Computed values

4H-SiC in P6_3mc, vanadium substituting for Si adjacent to a missing Si atom, 4H polytype, charge -2, spin 1/2, on the hexagonal site of Si and the quasi-cubic site of Si, about C1 symmetry, nucleus: C with 3 Si at 1.82 to 1.83 Å, with the most spin by PBEsol on HSE06 geometries (remark: the ground state is unsure) -> isotropic ¹³C hyperfine coupling constant 81.1 MHz, anisotropic ¹³C HFC A_aniso (A∥ = A_iso + 2A_aniso) 41.4 MHz, spin density integrated over the atom's Voronoi cell 0.473 electrons